DFT results

With DFT-PBEsol, we obtain for CoGaGe [P4/nmm] a calculated energy band gap of 0.00 eV.